DFT results

Formula, Symmetry, Case, Functional, Lowest zone-centre optic mode frequency (negative when imaginary) [cm-1]
PPbSr, No. 187, -, PET-OMat-S (machine-learned potential), 74.35
HgP4Pb3V, No. 215, -, PET-MAD-S 1.6 (machine-learned potential), 40.73
InO7ScSi2, No. 5, -, SevenNet-0 (machine-learned potential), 119.4
ε-iron monosilicide, -, "uniaxial strain ∥ [111]: +1.6%, transverse dimensions constant", r2SCAN, 227.4
C3SiSn2, No. 8, -, PET-OMat-S (machine-learned potential), -45.28
ordered In0.25Ga0.75Se, No. 156, +2.4% [11-20] uniaxial strain, PET-OMAD-S+D3(BJ) (machine-learned potential), 22.88
Bi4Ca2HfMn, No. 115, -, SevenNet-0 (machine-learned potential), 26.42
Li2MoO6Ti, No. 123, -, CHGNet 0.3.0 (machine-learned potential), -252.9